CaCrTeO6 (Cc); r2SCAN+U; theoretical band gap: 1.13 eV